Simulation summary

| compound | space group | method | SOC-corrected cohesive energy [eV atom⁻¹] |
|---|---|---|---|
| Cl4F2HfRb2 | C2/m | r²SCAN+rVV10 | 4.46 |
| TaP4S6Cl5 | P-1 | r²SCAN+rVV10 | 3.67 |
| F6PtZn | P-31c | DFT (r2SCAN) | 3.46 |
| CrCuHfS4 | P2 | DFT (r2SCAN) | 4.76 |
| LaTaN3 | C2/m | DFT (r2SCAN) | 6.49 |
| Ca2IrMgO6 | C2/m | DFT (r2SCAN) | 5.24 |
| AlO4Ta | I41/a | DFT (r2SCAN) | 6.89 |
| CaCuW2O8 | P-1 | DFT (r2SCAN) | 5.95 |
| HfK3S3 | C2/m | r²SCAN+rVV10 | 4.11 |
| CaH8HfNa2 | I-4 | DFT (r2SCAN) | 2.84 |
| C8H12Cl3N5Os | C2/c | r²SCAN+rVV10 | 4.49 |
| HfNa2O8P2 | P-3 | DFT (r2SCAN) | 5.68 |
| Lu3O7Ta | Cmcm | DFT (r2SCAN) | 7.26 |
| KNaS4W | P21/m | r²SCAN+rVV10 | 4.23 |
| perovskite CaHfO3 | - | DFT (r2SCAN) | 6.98 |
| Cl7Rb3Ta | P4/mbm | r²SCAN+rVV10 | 3.76 |
| Ca2O7Ta2 | Cmc21 | DFT (r2SCAN) | 6.86 |